DFT results

DD-PBE0 on HSE06 geometries gives a pair made of Be replacing Al and a N monovacancy in wurtzite AlN (charge -1, spin 1/2, about Cs symmetry, nucleus: N with 4 Al at 1.88 to 1.90 Å, 1.9 Å from the atom with the most spin) a ¹⁴N isotropic hyperfine coupling constant of 17.5 MHz, an axial part b of the ¹⁴N hyperfine interaction (A∥ = a_iso + 2b) of 1.51 MHz, a ¹⁴N NQCC of 0.13 MHz and a net unpaired spin inside the atomic Voronoi polyhedron of 0.035 electrons.
PBEsol on HSE06 geometries gives Cu replacing B in cubic BN (charge 0, spin 1, about C2v symmetry, nucleus: N with 4 B at 1.55 to 1.57 Å, 4.02 Å from the atom with the most spin, mean of 4 alike) a ¹⁴N isotropic hyperfine coupling constant of 2.03 MHz, an axial part b of the ¹⁴N hyperfine interaction (A∥ = a_iso + 2b) of 0.91 MHz, a ¹⁴N NQCC of -0.14 MHz and a net unpaired spin inside the atomic Voronoi polyhedron of 0.028 electrons.
PBEsol on HSE06 geometries gives Ru replacing Ga in alpha-GaN (charge 0, spin 1/2, about Cs symmetry, nucleus: N with 3 Ga at 1.91 to 1.95 Å and 1 Ru at 2.03 Å, 2.03 Å from the atom with the most spin, mean of 2 alike) a ¹⁴N isotropic hyperfine coupling constant of 12.5 MHz, an axial part b of the ¹⁴N hyperfine interaction (A∥ = a_iso + 2b) of 3.97 MHz, a ¹⁴N NQCC of -0.45 MHz and a net unpaired spin inside the atomic Voronoi polyhedron of 0.080 electrons.
PBEsol on HSE06 geometries gives Sc replacing Si in sinoite (Si2N2O) (charge 0, spin 1/2, about C1 symmetry, nucleus: N with 2 Si at 1.66 to 1.68 Å and 1 Sc at 1.99 Å, 3.04 Å from the atom with the most spin) a ¹⁴N isotropic hyperfine coupling constant of 5.56 MHz, an axial part b of the ¹⁴N hyperfine interaction (A∥ = a_iso + 2b) of 3.81 MHz, a ¹⁴N NQCC of 1.06 MHz and a net unpaired spin inside the atomic Voronoi polyhedron of 0.082 electrons.
hybrid DFT (HSE06) predicts that Bi replacing Si in β-Si3N4 (charge 0, spin 1/2, about Cs symmetry, nucleus: N with 2 Si at 1.68 to 1.69 Å and 1 Bi at 2.09 Å, 3.48 Å from the atom with the most spin) (remark: this charge is never the stable one) has a ¹⁴N isotropic hyperfine coupling constant of 38.4 MHz, an axial part b of the ¹⁴N hyperfine interaction (A∥ = a_iso + 2b) of 8.18 MHz, a ¹⁴N NQCC of -2.64 MHz, an asymmetry parameter η of 0.47, a net unpaired spin inside the atomic Voronoi polyhedron of 0.145 electrons and a PAW-sphere s spin population of the atom of 0.014 electrons.
PBEsol on HSE06 geometries predicts that a pair made of N replacing O and an O monovacancy in periclase (MgO) (charge 0, spin 1/2, about C2v symmetry, nucleus: N with 6 Mg at 2.04 to 2.09 Å, part of the defect, 4.74 Å from the atom with the most spin) has a ¹⁴N isotropic hyperfine coupling constant of 7.21 MHz, an axial part b of the ¹⁴N hyperfine interaction (A∥ = a_iso + 2b) of 2.89 MHz, a ¹⁴N NQCC of 0.89 MHz and a net unpaired spin inside the atomic Voronoi polyhedron of 0.058 electrons.